First-principles data

1. cubic gallium(III) arsenide, (Te_As + V_Ga) complex, charge 0, spin 1, about C3v symmetry, nucleus: As with 4 Ga at 2.45 to 2.48 Å, 4.12 Å from the atom with the most spin, mean of 6 alike: HSE06 (remark: the ground state is unsure; probably depends on the cell's size; the isotropic part lacks core polarization; in a test radical the isotropic part was over 25% off the all-electron value) A_iso(⁷⁵As) 6.39 MHz, axial hyperfine interaction parameter b for ⁷⁵As (where A∥ = a + 2b) 8.85 MHz